Computed values

formula	system	theory	remark	result
S-doped 180° (010) domain wall (S on the O site) in the polar orthorhombic Pca2_1 phase of Hf$_{0.5}$Zr$_{0.5}$O$_2$	X$_2$^- mode changes sign across the DW, polar layers unshifted (locally Pbca), [001] layered cation ordering, q = 0, O_3c site at (0.25, 0.75, 0.25) in the nonpolar reference cell, 1 defect/53 Å² of DW, DW motion by O shifts across the cation plane	r²SCAN+rVV10	not checked against measurements	energy barrier for the domain wall to step through the defect in the easier direction 0.655 eV; domain-wall step barrier through the defect, harder direction 0.672 eV; overall migration barrier of the domain wall past the defect in the easier direction 0.801 eV; ΔE$_{barrier}$ for the DW to pass the defect, overall, harder direction 0.802 eV; domain-wall motion barrier without the defect, for the same wall area 0.743 eV
Ta substituting for Al at the 180° domain wall on (11$\bar{2}$0) in wurtzite AlN	armchair inversion domain boundary, defect charge state +2, one defect per 107 Å² of wall area, wall kept planar as it moves	r²SCAN+rVV10	not checked against measurements; uncorrected for its images' field, which can attract the wall	energy barrier for the domain wall to step through the defect in the easier direction 1.652 eV; domain-wall step barrier through the defect, harder direction 1.652 eV; overall migration barrier of the domain wall past the defect in the easier direction 2.071 eV; ΔE$_{barrier}$ for the DW to pass the defect, overall, harder direction 2.071 eV